First-principles data

According to transition-state theory on r2SCAN+rVV10, the reaction Ge-Ge + HF → Ge-F + H-Ge of one molecule with one Ge-Ge bond in glassy GeSe (single Ge–Ge bond (2.62 Å) chosen for a low TS energy, attacked Ge with 2 Se and 2 Ge neighbours, leaving Ge with 1 Se and 2 Ge neighbours at angles of 81° and 101° to the bond) (remark: not checked against measurements; a learned potential made the glass; other bonds change too; no tunnelling or back reaction) has a lg A at 900 °C (prefactor A in s⁻¹, incl. ZPVE contribution) of 13.5.
According to r2SCAN+rVV10, an N atom (bonded to 3 C and Al) of intact adsorbed AlH3(NEtMe2) on clean Cu(111) (areal coverage of 1.14 per square nanometer) (remark: at best metastable, as a reacted form is lower) has a length of the shortest nitrogen–carbon bond of 1.48 Å, a longest N–C bond length of 1.49 Å, a N–Al bond length of 2.07 Å and a height above the topmost non-hydrogen atom of the adsorbate-free surface of 3.6 Å.
At the HSE06 ΔSCF on r2SCAN+rVV10 geometries level, a surface Zr atom (bonded to 6 O, and to O of the adsorbate; 1.6 Å below the adsorbate-free surface's top heavy atom; one of 2 alike) beside intact adsorbed Si(nPr)(OMe)3 on hydroxyl-covered monoclinic ZrO2(-111) with a bridging OH density of 4.5 × 10¹⁴ cm⁻² (areal coverage of 0.75 per square nanometer) (remark: its lab check passed, but had no case like this; its calibration, in a metal, may not carry over; a bond of the surface opens; less sure for a transition metal in a compound) shows an EB(Zr 3d5/2) (adsorbate-free surface E_vac = 0, calibrated to one experimental line) of 186.19 eV.
At the binary-encounter-Bethe (BEB) theory on G0W0 levels//ωB97X-D3(BJ) level, gaseous GeHBr3 (name: tribromogermane) (remark: not checked against measurements) shows an electron collisional ionisation rate coefficient in a Maxwellian plasma with kT_e = 2 eV of 4.5e-16 m³/s, an electron collisional ionisation rate coefficient in a Maxwellian plasma with kT_e = 3 eV of 4e-15 m³/s, an electron collisional ionisation rate coefficient in a Maxwellian plasma with kT_e = 5 eV of 2.6e-14 m³/s and an electron collisional ionisation rate coefficient in a Maxwellian plasma with kT_e = 10 eV of 1.3e-13 m³/s.
According to rev-vdW-DF2 on r2SCAN+rVV10 geometries, the reaction S-S + CH3OH → S-OCH3 + H-S of one molecule with one S-S bond in glassy GeS2 (at a single 2.06 Å bond chosen to give a low transition state, with the attacked S bonded to 1 S and 1 Ge and the departing S bonded to 1 S and 1 Ge at 93° to the bond) (remark: the same calculation in r2SCAN+rVV10 missed its lab check on reaction energies; a learned potential made the glass) has a reaction energy relative to the gas-phase molecule and the pristine glass (negative = exothermic) of 0.73 eV.
According to transition-state theory with Eckart tunneling on CCSD(T)//ωB97X-D3(BJ), the gas-phase reaction TaCl5 + HBr → TaBrCl4 + HCl (remark: the same calculation in ωB97M-V missed its lab check on rates; its basis overbinds saddles with such heavy atoms, so the barrier is probably too low) has a log₁₀[k∞(100 °C)/(cm³ molec⁻¹ s⁻¹)] of -15.7, a log₁₀[k∞(200 °C)/(cm³ molec⁻¹ s⁻¹)] of -15.1, a log₁₀[k∞(300 °C)/(cm³ molec⁻¹ s⁻¹)] of -14.7 and a log₁₀[k∞(400 °C)/(cm³ molec⁻¹ s⁻¹)] of -14.4.
According to rev-vdW-DF2//r2SCAN+rVV10, the reaction TiCl4 → TiCl3* + Cl* (dissociative adsorption) on clean Re(0001) (1.05 nm² supercell) (remark: not checked against measurements) has a pre-reaction adsorption energy, negative when bound of -2.68 eV and a ΔE_rxn from the separated reactants to the product, at the most favourable site found of -2.60 eV.
At the DFT-HSE06 level, polar orthorhombic (Pca21) HfO2 with Sr on 3.12% of the cation sites and Mo on 3.12% of the cation sites (stress-free, one quasi-random Hf30SrMoO64 cell) (remark: not checked against measurements) shows a direction-averaged optical permittivity of 4.47.